First-principles data

An In atom (bonded to 5 O; 2.70 Å from the defect) at interstitial H (charge -1; as H on metal; nearest metals In at 2.0 Å, In at 2.0 Å, In at 2.7 Å, In at 3.1 Å and In at 3.2 Å) in amorphous In-Zn oxide (In:Zn = 5:1) was studied in DFT-r2SCAN (remark: such values missed their lab check, which had only other elements; a learned potential made the glass; usually not the lowest form at this charge; includes a lasting rearrangement of the glass; the sign means little, as η is near 1), where its quadrupole coupling C_Q of ¹¹⁵In equals 255 MHz and its field-gradient asymmetry η equals 0.97.